DFT results

tetragonal NiPdAl (P4/mbm), 1 + 1 superlattice | r²SCAN | enthalpy of formation: -0.39 eV/atom
Pd4TeS (P-6m2), 1 + 1 superlattice | PBEsol | volume: 17.3 A^3/atom
K2BiSbS2Te2 (Pm), 1 + 1 superlattice | HSE06 | computed band gap: 1.43 eV
tetragonal TaVSi₄ (P4/mmm), 1 + 1 superlattice | r²SCAN | crystal density: 7.022 g/cm3 | mean nearest-neighbour distance: 2.555 Å | lattice parameter a: 3.196 Å | unit cell dimension c: 7.968 Å | mean nearest-neighbour (NN) distance of vanadium for a coordination number of 10: 2.576 Å | mean nearest-neighbour (NN) distance of tantalum for a coordination number of 10: 2.687 Å